Within r²SCAN+rVV10, tetragonal Rb₂ReBr₂Cl₄ (I4/mmm) is found to have an E_above_hull of 4 meV per atom, an E_coh of 3.51 eV/atom, a crystal density of 4.27 g cm⁻³ and a formation enthalpy with spin-orbit coupling of -1.512 eV/atom. Within r²SCAN+rVV10, monoclinic C₁₄H₂₆N₂O₈ (C2) is found to have a me* (DOS) of 8.9 mₑ, an effective density of states for electrons at T = 300 K of 6.7e+20 cm⁻³, an E_CB2 − E_CB1 of 2.44 eV, a hole mass of 8.0 mₑ, a hole density-of-states effective mass of 9.0 mₑ and a 300 K effective density of valence-band states NV of 6.7e+20 cm⁻³. cubic intermetallic HfTiMoAl (F4̄3m) was studied in DFT (r2SCAN), where its λ at the reflectance dip equals 550 nm and its reflectivity at the dip wavelength equals 49 %. Within r²SCAN+rVV10, rhombohedral CaYbAsCl (R3m) is found to have an optical absorption per unit volume of a small spherical particle in water between 400 and 700 nm of 8.0 μm²/μm³ and an optical absorption per unit volume of a small spherical particle in water between 700 and 1350 nm of 5.1 μm²/μm³. triclinic ScSe₂Br₂ (P1̄) was studied in hybrid DFT (HSE06), where its calculated electronic band gap equals 1.89 eV. Within DFT (r2SCAN), cubic Y₂(CO₃)₃ (I2₁3) is found to have an elastic constant C11 of 150 GPa, an elastic constant C12 of 28.1 GPa and an elastic constant C44 of 19.0 GPa. hexagonal intermetallic Hf₂Mn₃Al (P6₃/mmc) was studied in DFT (r2SCAN), where its hafnium 5d occupation number per atom equals 3.2, its barycentre of the filled part of the Hf 5d band referenced to the Fermi energy equals -1.79 eV, its manganese 3d occupation number per atom equals 5.6, its barycentre of the filled part of the Mn 3d band referenced to the Fermi energy equals -2.73 eV, its aluminum 3p occupation number per atom equals 2.7 and its barycentre of the filled part of the Al 3p band referenced to the Fermi energy equals -2.88 eV. C3H5N2NaO4S (P21/c) was studied in r²SCAN+rVV10, where its b-axis hole effective mass equals 18 mₑ and its hole effective mass at 16° from the c axis equals 21 mₑ.